Computed values

r²SCAN+U run on MgFeSiO4 (space group Pnma, No. 62) finished: vibrational contribution to the free energy at 50 K = 81 meV atom⁻¹, vibrational contribution to the free energy at 100 K = 80 meV atom⁻¹, vibrational contribution to the free energy at 200 K = 74 meV atom⁻¹, vibrational contribution to the free energy at 298 K = 61 meV atom⁻¹, vibrational contribution to the free energy at 600 K = -12 meV atom⁻¹, vibrational contribution to the free energy at 1000 K = -161 meV atom⁻¹
DFT (r2SCAN) run on Sr2MgGe2O7 (space group P-421m, No. 113) finished: vibrational contribution to the free energy at 50 K = 66 meV atom⁻¹, vibrational contribution to the free energy at 100 K = 64 meV atom⁻¹, vibrational contribution to the free energy at 200 K = 53 meV atom⁻¹, vibrational contribution to the free energy at 298 K = 34 meV atom⁻¹, vibrational contribution to the free energy at 600 K = -59 meV atom⁻¹, vibrational contribution to the free energy at 1000 K = -238 meV atom⁻¹
DFT (r2SCAN) run on NaC4N3 (space group P-1) finished: vibrational contribution to the free energy at 50 K = 116 meV atom⁻¹, vibrational contribution to the free energy at 100 K = 113 meV atom⁻¹, vibrational contribution to the free energy at 200 K = 102 meV atom⁻¹, vibrational contribution to the free energy at 298 K = 84 meV atom⁻¹, vibrational contribution to the free energy at 600 K = -2 meV atom⁻¹, vibrational contribution to the free energy at 1000 K = -165 meV atom⁻¹
DFT (r2SCAN) run on cubic scandia finished: vibrational contribution to the free energy at 50 K = 70 meV atom⁻¹, vibrational contribution to the free energy at 100 K = 70 meV atom⁻¹, vibrational contribution to the free energy at 200 K = 64 meV atom⁻¹, vibrational contribution to the free energy at 298 K = 52 meV atom⁻¹, vibrational contribution to the free energy at 600 K = -22 meV atom⁻¹, vibrational contribution to the free energy at 1000 K = -175 meV atom⁻¹
DFT (r2SCAN) run on kröhnkite-type Na2Cd(SO4)2·2H2O finished: vibrational contribution to the free energy at 50 K = 131 meV atom⁻¹, vibrational contribution to the free energy at 100 K = 129 meV atom⁻¹, vibrational contribution to the free energy at 200 K = 119 meV atom⁻¹, vibrational contribution to the free energy at 298 K = 103 meV atom⁻¹, vibrational contribution to the free energy at 600 K = 27 meV atom⁻¹, vibrational contribution to the free energy at 1000 K = -122 meV atom⁻¹
r²SCAN+rVV10 run on strontium hydride iodide (space group P4/nmm, No. 129) finished: vibrational contribution to the free energy at 50 K = 62 meV atom⁻¹, vibrational contribution to the free energy at 100 K = 57 meV atom⁻¹, vibrational contribution to the free energy at 200 K = 36 meV atom⁻¹, vibrational contribution to the free energy at 298 K = 6 meV atom⁻¹, vibrational contribution to the free energy at 600 K = -120 meV atom⁻¹, vibrational contribution to the free energy at 1000 K = -342 meV atom⁻¹
r²SCAN+U run on SrLa3Mn3CrO12 (space group R3) finished: vibrational contribution to the free energy at 50 K = 59 meV atom⁻¹, vibrational contribution to the free energy at 100 K = 57 meV atom⁻¹, vibrational contribution to the free energy at 200 K = 47 meV atom⁻¹, vibrational contribution to the free energy at 298 K = 29 meV atom⁻¹, vibrational contribution to the free energy at 600 K = -63 meV atom⁻¹, vibrational contribution to the free energy at 1000 K = -243 meV atom⁻¹
DFT (r2SCAN) run on Cu2Cr3HfSe8 (space group R-3m, No. 166) finished: vibrational contribution to the free energy at 50 K = 30 meV atom⁻¹, vibrational contribution to the free energy at 100 K = 26 meV atom⁻¹, vibrational contribution to the free energy at 200 K = 6 meV atom⁻¹, vibrational contribution to the free energy at 298 K = -25 meV atom⁻¹, vibrational contribution to the free energy at 600 K = -161 meV atom⁻¹, vibrational contribution to the free energy at 1000 K = -402 meV atom⁻¹
DFT (r2SCAN) run on Ca3Cu2O5 (space group Immm, No. 71) finished: vibrational contribution to the free energy at 50 K = 56 meV atom⁻¹, vibrational contribution to the free energy at 100 K = 54 meV atom⁻¹, vibrational contribution to the free energy at 200 K = 45 meV atom⁻¹, vibrational contribution to the free energy at 298 K = 27 meV atom⁻¹, vibrational contribution to the free energy at 600 K = -65 meV atom⁻¹, vibrational contribution to the free energy at 1000 K = -245 meV atom⁻¹
r²SCAN+U run on norrishite (KLiMn2Si4O12) finished: vibrational contribution to the free energy at 50 K = 88 meV atom⁻¹, vibrational contribution to the free energy at 100 K = 87 meV atom⁻¹, vibrational contribution to the free energy at 200 K = 80 meV atom⁻¹, vibrational contribution to the free energy at 298 K = 67 meV atom⁻¹, vibrational contribution to the free energy at 600 K = -5 meV atom⁻¹, vibrational contribution to the free energy at 1000 K = -153 meV atom⁻¹
DFT (r2SCAN) run on alpha′-Ag3In (space group Pm-3m, No. 221) finished: vibrational contribution to the free energy at 50 K = 16 meV atom⁻¹, vibrational contribution to the free energy at 100 K = 9 meV atom⁻¹, vibrational contribution to the free energy at 200 K = -22 meV atom⁻¹, vibrational contribution to the free energy at 298 K = -64 meV atom⁻¹, vibrational contribution to the free energy at 600 K = -239 meV atom⁻¹, vibrational contribution to the free energy at 1000 K = -531 meV atom⁻¹
DFT (r2SCAN) run on LiNbO3-type ZnTiO3 (space group R3c) finished: vibrational contribution to the free energy at 50 K = 66 meV atom⁻¹, vibrational contribution to the free energy at 100 K = 65 meV atom⁻¹, vibrational contribution to the free energy at 200 K = 56 meV atom⁻¹, vibrational contribution to the free energy at 298 K = 41 meV atom⁻¹, vibrational contribution to the free energy at 600 K = -44 meV atom⁻¹, vibrational contribution to the free energy at 1000 K = -211 meV atom⁻¹
DFT (r2SCAN) run on BaYInO4 (space group P21/c, No. 14) finished: vibrational contribution to the free energy at 50 K = 51 meV atom⁻¹, vibrational contribution to the free energy at 100 K = 48 meV atom⁻¹, vibrational contribution to the free energy at 200 K = 36 meV atom⁻¹, vibrational contribution to the free energy at 298 K = 14 meV atom⁻¹, vibrational contribution to the free energy at 600 K = -91 meV atom⁻¹, vibrational contribution to the free energy at 1000 K = -288 meV atom⁻¹
DFT (r2SCAN) run on potassium arsenite (space group Pbcm, No. 57) finished: vibrational contribution to the free energy at 50 K = 53 meV atom⁻¹, vibrational contribution to the free energy at 100 K = 50 meV atom⁻¹, vibrational contribution to the free energy at 200 K = 35 meV atom⁻¹, vibrational contribution to the free energy at 298 K = 10 meV atom⁻¹, vibrational contribution to the free energy at 600 K = -102 meV atom⁻¹, vibrational contribution to the free energy at 1000 K = -308 meV atom⁻¹
DFT (r2SCAN) run on SrGaGe (space group P63/mmc, No. 194) finished: vibrational contribution to the free energy at 50 K = 24 meV atom⁻¹, vibrational contribution to the free energy at 100 K = 18 meV atom⁻¹, vibrational contribution to the free energy at 200 K = -6 meV atom⁻¹, vibrational contribution to the free energy at 298 K = -41 meV atom⁻¹, vibrational contribution to the free energy at 600 K = -193 meV atom⁻¹, vibrational contribution to the free energy at 1000 K = -454 meV atom⁻¹
r²SCAN+rVV10 run on Sr3Ca3As4P2 (space group P-62m) finished: vibrational contribution to the free energy at 50 K = 29 meV atom⁻¹, vibrational contribution to the free energy at 100 K = 25 meV atom⁻¹, vibrational contribution to the free energy at 200 K = 5 meV atom⁻¹, vibrational contribution to the free energy at 298 K = -26 meV atom⁻¹, vibrational contribution to the free energy at 600 K = -163 meV atom⁻¹, vibrational contribution to the free energy at 1000 K = -405 meV atom⁻¹
r²SCAN+rVV10 run on Cs3Ba2USe6 (space group C2/m) finished: vibrational contribution to the free energy at 50 K = 16 meV atom⁻¹, vibrational contribution to the free energy at 100 K = 8 meV atom⁻¹, vibrational contribution to the free energy at 200 K = -24 meV atom⁻¹, vibrational contribution to the free energy at 298 K = -67 meV atom⁻¹, vibrational contribution to the free energy at 600 K = -246 meV atom⁻¹, vibrational contribution to the free energy at 1000 K = -542 meV atom⁻¹
DFT (r2SCAN) run on B82-Zr2Al (space group P63/mmc) finished: vibrational contribution to the free energy at 50 K = 34 meV atom⁻¹, vibrational contribution to the free energy at 100 K = 30 meV atom⁻¹, vibrational contribution to the free energy at 200 K = 13 meV atom⁻¹, vibrational contribution to the free energy at 298 K = -15 meV atom⁻¹, vibrational contribution to the free energy at 600 K = -143 meV atom⁻¹, vibrational contribution to the free energy at 1000 K = -371 meV atom⁻¹
r²SCAN+U run on Ca3Cr2O7 (space group Cmc21, No. 36) finished: vibrational contribution to the free energy at 50 K = 65 meV atom⁻¹, vibrational contribution to the free energy at 100 K = 64 meV atom⁻¹, vibrational contribution to the free energy at 200 K = 56 meV atom⁻¹, vibrational contribution to the free energy at 298 K = 40 meV atom⁻¹, vibrational contribution to the free energy at 600 K = -44 meV atom⁻¹, vibrational contribution to the free energy at 1000 K = -211 meV atom⁻¹
r²SCAN+U run on Ca4MnF10 (space group R-3m) finished: vibrational contribution to the free energy at 50 K = 47 meV atom⁻¹, vibrational contribution to the free energy at 100 K = 46 meV atom⁻¹, vibrational contribution to the free energy at 200 K = 35 meV atom⁻¹, vibrational contribution to the free energy at 298 K = 15 meV atom⁻¹, vibrational contribution to the free energy at 600 K = -86 meV atom⁻¹, vibrational contribution to the free energy at 1000 K = -279 meV atom⁻¹
DFT (r2SCAN) run on Na4Al3Ge3O12Br (space group P-43n) finished: vibrational contribution to the free energy at 50 K = 72 meV atom⁻¹, vibrational contribution to the free energy at 100 K = 70 meV atom⁻¹, vibrational contribution to the free energy at 200 K = 60 meV atom⁻¹, vibrational contribution to the free energy at 298 K = 42 meV atom⁻¹, vibrational contribution to the free energy at 600 K = -47 meV atom⁻¹, vibrational contribution to the free energy at 1000 K = -219 meV atom⁻¹
DFT (r2SCAN) run on fergusonite LuNbO4 (space group C2/c) finished: vibrational contribution to the free energy at 50 K = 68 meV atom⁻¹, vibrational contribution to the free energy at 100 K = 66 meV atom⁻¹, vibrational contribution to the free energy at 200 K = 56 meV atom⁻¹, vibrational contribution to the free energy at 298 K = 40 meV atom⁻¹, vibrational contribution to the free energy at 600 K = -48 meV atom⁻¹, vibrational contribution to the free energy at 1000 K = -219 meV atom⁻¹
DFT (r2SCAN) run on CoCr2Se4 (space group C2/m, No. 12) finished: vibrational contribution to the free energy at 50 K = 31 meV atom⁻¹, vibrational contribution to the free energy at 100 K = 28 meV atom⁻¹, vibrational contribution to the free energy at 200 K = 10 meV atom⁻¹, vibrational contribution to the free energy at 298 K = -19 meV atom⁻¹, vibrational contribution to the free energy at 600 K = -150 meV atom⁻¹, vibrational contribution to the free energy at 1000 K = -383 meV atom⁻¹
DFT (r2SCAN) run on BeSiAsP (space group I212121, No. 24) finished: vibrational contribution to the free energy at 50 K = 63 meV atom⁻¹, vibrational contribution to the free energy at 100 K = 62 meV atom⁻¹, vibrational contribution to the free energy at 200 K = 53 meV atom⁻¹, vibrational contribution to the free energy at 298 K = 37 meV atom⁻¹, vibrational contribution to the free energy at 600 K = -49 meV atom⁻¹, vibrational contribution to the free energy at 1000 K = -219 meV atom⁻¹
DFT (r2SCAN) run on GaRuO4 (space group P21/c, No. 14) finished: vibrational contribution to the free energy at 50 K = 73 meV atom⁻¹, vibrational contribution to the free energy at 100 K = 72 meV atom⁻¹, vibrational contribution to the free energy at 200 K = 65 meV atom⁻¹, vibrational contribution to the free energy at 298 K = 52 meV atom⁻¹, vibrational contribution to the free energy at 600 K = -24 meV atom⁻¹, vibrational contribution to the free energy at 1000 K = -179 meV atom⁻¹
DFT (r2SCAN) run on lanthanum(III) molybdate (space group C2/c, No. 15) finished: vibrational contribution to the free energy at 50 K = 68 meV atom⁻¹, vibrational contribution to the free energy at 100 K = 65 meV atom⁻¹, vibrational contribution to the free energy at 200 K = 54 meV atom⁻¹, vibrational contribution to the free energy at 298 K = 34 meV atom⁻¹, vibrational contribution to the free energy at 600 K = -62 meV atom⁻¹, vibrational contribution to the free energy at 1000 K = -243 meV atom⁻¹
DFT (r2SCAN) run on BaZn3Sn4O12 (space group Im-3) finished: vibrational contribution to the free energy at 50 K = 61 meV atom⁻¹, vibrational contribution to the free energy at 100 K = 59 meV atom⁻¹, vibrational contribution to the free energy at 200 K = 50 meV atom⁻¹, vibrational contribution to the free energy at 298 K = 32 meV atom⁻¹, vibrational contribution to the free energy at 600 K = -60 meV atom⁻¹, vibrational contribution to the free energy at 1000 K = -237 meV atom⁻¹
r²SCAN+U run on TlCrF4 (space group C2/c, No. 15) finished: vibrational contribution to the free energy at 50 K = 47 meV atom⁻¹, vibrational contribution to the free energy at 100 K = 43 meV atom⁻¹, vibrational contribution to the free energy at 200 K = 26 meV atom⁻¹, vibrational contribution to the free energy at 298 K = -1 meV atom⁻¹, vibrational contribution to the free energy at 600 K = -121 meV atom⁻¹, vibrational contribution to the free energy at 1000 K = -337 meV atom⁻¹
DFT (r2SCAN) run on KSn(SO4)F (space group P-1, No. 2) finished: vibrational contribution to the free energy at 50 K = 71 meV atom⁻¹, vibrational contribution to the free energy at 100 K = 67 meV atom⁻¹, vibrational contribution to the free energy at 200 K = 52 meV atom⁻¹, vibrational contribution to the free energy at 298 K = 29 meV atom⁻¹, vibrational contribution to the free energy at 600 K = -77 meV atom⁻¹, vibrational contribution to the free energy at 1000 K = -270 meV atom⁻¹
r²SCAN+rVV10 run on MgBe2Te3 (space group Cc, No. 9) finished: vibrational contribution to the free energy at 50 K = 43 meV atom⁻¹, vibrational contribution to the free energy at 100 K = 39 meV atom⁻¹, vibrational contribution to the free energy at 200 K = 21 meV atom⁻¹, vibrational contribution to the free energy at 298 K = -6 meV atom⁻¹, vibrational contribution to the free energy at 600 K = -129 meV atom⁻¹, vibrational contribution to the free energy at 1000 K = -349 meV atom⁻¹
r²SCAN+rVV10 run on K4MgBr6 (space group R-3c, No. 167) finished: vibrational contribution to the free energy at 50 K = 19 meV atom⁻¹, vibrational contribution to the free energy at 100 K = 11 meV atom⁻¹, vibrational contribution to the free energy at 200 K = -18 meV atom⁻¹, vibrational contribution to the free energy at 298 K = -59 meV atom⁻¹, vibrational contribution to the free energy at 600 K = -228 meV atom⁻¹, vibrational contribution to the free energy at 1000 K = -513 meV atom⁻¹
r²SCAN+rVV10 run on BiAlS3 (space group P21/c, No. 14) finished: vibrational contribution to the free energy at 50 K = 40 meV atom⁻¹, vibrational contribution to the free energy at 100 K = 36 meV atom⁻¹, vibrational contribution to the free energy at 200 K = 19 meV atom⁻¹, vibrational contribution to the free energy at 298 K = -7 meV atom⁻¹, vibrational contribution to the free energy at 600 K = -130 meV atom⁻¹, vibrational contribution to the free energy at 1000 K = -352 meV atom⁻¹